Simulation summary

We ran r2SCAN+D3(BJ) on magnesium silicon nitride (R-3m) (remark: doubtful: it includes the strain energy of another functional's geometry) and found that its energy relative to the Pna21 structure is 256.9 meV/atom. We ran PBE on scandium oxide (R-3c) (remark: doubtful: it includes the strain energy of another functional's geometry) and found that its energy relative to the Pna21 structure is -42.24 meV/atom. We ran LDA on LiGaO2 (P4/mmm) and found that its energy relative to the Pna21 structure is 111.2 meV/atom. We ran r2SCAN+D3(BJ) on zinc chloride (R-3m) (remark: doubtful: it includes the strain energy of another functional's geometry) and found that its energy relative to the Pna21 structure is 25.55 meV/atom. When quartz (silica) (P3221) is calculated with r2SCAN (remark: doubtful: it includes the strain energy of another functional's geometry), the energy relative to the Pna21 structure is -5.14 meV/atom.